Crystal, Space group, Theory, Ionisation energy of a free-standing layer [eV], Vacuum level difference across the freestanding monolayer [eV], Theoretical band gap shift of the free-standing single layer relative to the bulk [eV], Isolated-layer net areal moment density m/A [μB per nm²], Energy per unit area required to peel a layer from the bulk [meV/Å^2]
TlBa4N2, R-3m, rev-vdW-DF2, 2.99, 0.00, 0.00, 0, 36.6